formula  symmetry  method  result
La2CsF7  #15  DFT-PBE  density 4.87 g/cm3; cohesive energy per atom 5.56 eV per atom
TcAlLiO4  #44  DFT (r2SCAN)  mean atomic volume 9.7 Å3/atom
Fe5KO6  #1  r2SCAN+U  magnetic moment per atom 0.00 μ_B/atom
Y3Cu2BeAl3  P-62m  DFT (r2SCAN)  magnetic moment per atom 0.00 μ_B/atom